{"compound": "wurtzite ZnO", "space_group": "P63mc", "system": "Cr on Zn's site, charge +1, spin 3/2, about Cs symmetry, nucleus: Zn with 4 O at 1.95 to 2.03 Å, 3.29 Å from the atom with the most spin, mean of 2 alike", "method": "DD-PBE0 on HSE06 geometries", "quadrupole coupling constant of ⁶⁷Zn [MHz]": 10.8, "Voronoi spin population of the atom [electrons]": 0.004}